Calculated properties

low-density amorphous InGaZnO$_{4}$ (5.24 g/cm³), O atom (bonded to 2 In and 1 Ga; to 3 In and 1 Ga without the defect; 1.62 Å from the defect) at an O vacancy holding two H (charge +2; as one H on metal and a hydroxyl; the missing O was bonded to 2 Ga and 1 Zn; nearest metals Ga at 1.9 Å, Ga at 1.9 Å, Zn at 2.6 Å, In at 3.6 Å and Ga at 3.8 Å); HSE06 on r²SCAN geometries (remark: such values missed their lab check; a learned potential made the glass); quadrupole coupling C_Q of ¹⁷O: -2.27 MHz